PbGe2C (P3m1, No. 156) was studied in r²SCAN+rVV10, where its mean atomic volume equals 19.7 Å3/atom.

Within PBE, HfTiN2O (Cm, No. 8) (+3.38% shear, axes [100] and [010]) (remark: doubtful: the cells may differ in a second way, such as a distortion that only some of them made, so their differences needn't come from the stated change) is found to have an orientationally averaged effective hole mass (harmonic average) of 0.907 m0.

Mn2Co3Au3 (P-4m2, No. 115) was studied in MACE-MPA-0 (machine-learned potential), where its mean atomic volume equals 14.5 Å3/atom.

TiNi2Cu (Fm-3m, No. 225) was studied in PET-OMat-S (machine-learned potential), where its mean atomic volume equals 12.2 Å3/atom.

Within rev-vdW-DF2, WReSe2Te2 (P3m1) is found to have a density of states N(E) averaged over approximately E_F ± 0.4 eV of 0.453 states/eV per atom, a spin polarisation of the electronic states near the Fermi level of 8.44 % and a highest spin magnetic moment among all atomic sites of 0.423 μB.

Within PET-OMat-S (machine-learned potential), CaF2-type platinum dialuminide is found to have a lowest zone-center optical phonon frequency (negative if imaginary) of 216.2 cm^-1.

Within PBE, VW2N3 (Amm2, No. 38) is found to have a mean atomic volume of 9.8 Å3/atom.

Within GFN1-xTB (tight binding), PbSi5N8 (R-3m, No. 166) is found to have a computed VBM–CBM gap of 1.76 eV.

Al3P2As (Imm2, No. 44) was studied in PBE, where its mean atomic volume equals 21.8 Å3/atom.

gallium antimonide (GaSb) was studied in PET-OMAD-S (machine-learned potential), where its shear modulus (VRH average) equals 26.31 GPa, its polycrystalline Young's modulus (Hill) equals 66.75 GPa, its c11 equals 71.02 GPa, its c12 equals 36.55 GPa, its c44 equals 34.94 GPa and its VRH Poisson's ratio equals 0.268. As measured, it has a shear modulus of 35.4 GPa (zincblende, isotropic polycrystal average), a Young's modulus of 88 GPa (zincblende, isotropic polycrystal average), a C11 of 88.5 GPa (cubic, 298 K), a C12 of 40.4 GPa (ZnS type, single crystal, adiabatic), a C44 of 43.3 GPa (cubic, 298 K) and a Poisson's ratio of 0.3 (sphalerite).

AlTaO4 (Pnc2) was studied in PBE (remark: doubtful: it includes the strain energy of another functional's geometry), where its ΔE_f equals -2.94 eV atom⁻¹.

ordered Ge0.25Si0.75 (R3m, No. 160) was studied in LDA, where its lowest zone-center optical phonon frequency (negative if imaginary) equals 94.96 cm^-1.